First-principles data

DFT-PBEsol gives ThCr2Si2-type BaPd₂As₂ a mean atomic volume of 21 Å³ per atom. MEAM (force field) gives orthorhombic CoNi₃ (Cmmm) (remark: without LO-TO splitting) an ω_max(Γ) of 316 cm⁻¹. DFT-PBE gives tetragonal IrCuAl₂ (P4/mmm) (-3% isotropic strain within the (100) plane) a mean atomic volume of 13 Å³ per atom. DFT-r2SCAN predicts that a sheet of BaGeO2 (on the lattice of PbGeO2) has an electron affinity χ of 0.6 eV. vdW-DF2 gives TiOsP (P-62m) a mean atomic volume of 15 Å³ per atom. r²SCAN+rVV10 gives Sn5S3Se7 (P3m1) (remark: doubtful: it includes the strain energy of another functional's geometry) a ΔH_f of -0.5 eV atom⁻¹. DFT-PBEsol gives tetragonal Tl₂NiZrTe₄ (I4̄2m) an electronic DOS in a window of about ±0.2 eV centered on the Fermi energy of 0.893 states/eV per atom, a spin polarisation near the Fermi level of -16.78 % and a maximum atom-resolved spin moment of 0.555 Bohr magnetons. DFT-PBE predicts that monoclinic Al₃Cu₅ (P2/m) has an avg. NN distance at the Al site (12 neighbors) of 2.645 angstrom. DFT-PBE predicts that Ta4Mo2RuCo (R-3m) has a magnetization M of 0.1 Bohr magnetons per atom. MACE-MPA-0 (machine-learned potential) predicts that Pb2TiZrO6 (P4/mmm) has a mean atomic volume of 14 Å³ per atom. DFT-PBEsol predicts that tetragonal Tl₂SnPbI₆ (P4/m) (at the lattice parameters of Cs₂SnPbI₆) has a computed E_gap of 1.0 eV. PBE+D3(BJ) gives TiZrS2Se2 (P-3m1) a theoretical density of 4.774 g cm⁻³, a nearest-neighbor distance averaged over all atoms of 2.554 angstrom, a unit cell dimension a of 3.544 angstrom, a c-axis lattice parameter of 11.55 angstrom and an avg. NN distance at the Ti site (6 neighbors) of 2.454 angstrom. DFT-r2SCAN gives monoclinic FeOsO₄ (C2/m) a magnetization M of 0.5 Bohr magnetons per atom. MACE-MPA-0 (machine-learned potential) gives tetragonal RuNiAl₂ (P4/mmm) a shear modulus (VRH average) of 102.1 GPa, a VRH Young's modulus of 256.7 GPa, an elastic stiffness c11 of 311.9 GPa, an elastic stiffness c12 of 128.5 GPa, an elastic stiffness c13 of 101.2 GPa and an elastic stiffness c33 of 299.0 GPa. PET-OMAD-S (machine-learned potential) gives rhombohedral NbMoN₂ (R3̄m) (remark: doubtful: it relaxed to a cell whose proportions differ from the given one's by over 8%) an elastic stiffness c11 of 364.0 GPa, an elastic stiffness c12 of 308.7 GPa, an elastic stiffness c13 of 272.3 GPa, an elastic stiffness c33 of 356.0 GPa and an elastic stiffness c44 of 165.7 GPa. PET-MAD-S 1.6+D3(BJ) (machine-learned potential) predicts that rhombohedral ordered RuGe₀.₇₅Si₀.₂₅ (R3) has a ΔH_f of -0.4 eV atom⁻¹.